InGaZnO₄ (amorphous, quench rate = 270 K/ps), O atom (bonded to 1 In, 1 Ga and 2 Zn at 1.87 to 2.30 Å), pristine structure from quench run 5 by HSE06 on r2SCAN geometries (remark: such values missed their lab check; a learned potential made the glass) -> C_Q (e²qQ/h) of ¹⁷O -2.36 MHz